| formula | symmetry | functional | result |
|---|---|---|---|
| copper oxychloride | #12 | r²SCAN | effective mass of electrons along the crystallographic b axis 1.3 m0; a-axis electron effective mass 3.4 m0; conduction-band effective mass normal to the (001) plane 8.0 m0 |
| RaSbO2I | #63 | r2SCAN+rVV10 | mh* along a 1.9 m0; effective mass of holes in the c direction 2.0 m0 |